1. (001)-oriented Ir surface, 13.4-Å-thick slab: WC density of states within about 0.2 eV of the Fermi level 1.079 states/eV per atom
2. LiAuSn2 (No. 164): DFT (LDA) density of states within about 0.2 eV of the Fermi level 0.355 states/eV per atom, mean Fermi velocity 9.859 10⁵ m/s
3. (11-20)-oriented rhombohedral perovskite BiAlO3 surface, 8.1-Å-thick slab: DFT-PBEsol electron affinity 2.5 eV
4. (11-20)-oriented Pt2CdSn surface (No. 187), 4.1-Å-thick slab: DFT (r2SCAN) theoretical band gap 0.0 eV
5. rutile VO2 (No. 136): DFT-PBEsol (remark: doubtful) lattice constant a 4.562 Å, lattice constant c 2.738 Å, density 4.834 g/cm³, mean distance to the nearest neighbour 1.892 Å, shortest distance between two atoms 1.892 Å [experimental value: a = 4.551, c = 2.851 Å (rutile, 346 K), density = 4.65 g/cm³ (tetragonal, theoretical density)]
6. galena (PbS) (No. 225), (001)-oriented surface, 9.0-Å-thick slab: DFT (r2SCAN) surface energy 0.3 J/m²
7. Cs3Sn2PbBr9 (No. 164): MACE-MPA-0 (machine-learned potential) volume 42 Å³ per atom
8. (110)-oriented rock-salt LuS surface (No. 225), 9.4-Å-thick slab: DFT-PBEsol density of states within about 0.2 eV of the Fermi level 0.691 states/eV per atom